DFT results

GGA-PBEsol gives MoWS6 (P4mm) a formation energy of -0.06 eV per atom.
r2SCAN meta-GGA predicts that C14H10N4S4 (C2/m) (remark: doubtful: it includes the strain energy of another functional's geometry) has a formation energy of 0.10 eV per atom.
GGA-PBEsol gives CoGa2Al6 (P-62m) a formation energy of -0.18 eV per atom.
r2SCAN meta-GGA gives MgTiBr6 (R-3) a formation energy of -1.53 eV per atom.
r2SCAN+SOC gives Cd4PbTe5 (R-3m) (remark: doubtful: it includes the strain energy of another functional's geometry) a formation energy of -0.40 eV per atom.
r2SCAN meta-GGA predicts that MnFeAu4Pd3 (P-1) (P-1 order with 100% unlike pairs) has a formation energy of -0.20 eV per atom.
GGA-PBEsol gives CdZnSi2O6 (P3m1) a formation energy of -1.71 eV per atom.
rev-vdW-DF2 predicts that Nb2GeSTe (P3m1) has a formation energy of -0.51 eV per atom.
GGA-PBEsol predicts that Ru3Co2NiAl2 (P4/mmm) has a formation energy of -0.16 eV per atom.
GGA-PBEsol gives PbZnSSe (R-3m) a formation energy of -0.45 eV per atom.
HSE06 hybrid DFT gives Ta4IrRhCo2 (Amm2) (remark: doubtful: it includes the strain energy of another functional's geometry) a formation energy of -0.21 eV per atom.
HSE06 hybrid DFT gives La8O8Te3S (P4/mmm) (remark: doubtful: it includes the strain energy of another functional's geometry) a formation energy of -3.23 eV per atom.
r2SCAN+rVV10 gives Zr2TiHfS8 (P-3m1) a formation energy of -1.78 eV per atom.
r2SCAN meta-GGA gives Mo3Ru4Co (Cmm2) a formation energy of 0.16 eV per atom.
r2SCAN meta-GGA gives Ba2MoWO6 (Fm-3m) a formation energy of -2.69 eV per atom.
DFT-LDA gives Ti2Pt2S3Se5 (Pm) a formation energy of -0.83 eV per atom.
r2SCAN meta-GGA predicts that CaPbSn2O6 (Pmm2) has a formation energy of -1.99 eV per atom.
DFT-LDA predicts that Co3Ge2Se2 (R-3m) (remark: doubtful: it includes the strain energy of another functional's geometry) has a formation energy of -0.19 eV per atom.
rev-vdW-DF2 predicts that MgV2O2F8 (C2/m) has a formation energy of -2.99 eV per atom.
HSE06 hybrid DFT gives SrNi2Ge2 (I4/mmm) a formation energy of -0.49 eV per atom.
HSE06 hybrid DFT predicts that Ag3Pd5 (Imm2) (remark: doubtful: it includes the strain energy of another functional's geometry) has a formation energy of -0.08 eV per atom.
DFT-LDA predicts that Cd4AtI7 (Cm) has a formation energy of -0.89 eV per atom.
SevenNet-0 (machine-learned potential) gives BaLaN (P4/nmm) (remark: doubtful: it relaxed to a cell whose proportions differ from the given one's by over 8%) a formation energy of -0.86 eV per atom.
GGA-PBEsol predicts that HfV2C2 (Immm) has a formation energy of -0.72 eV per atom.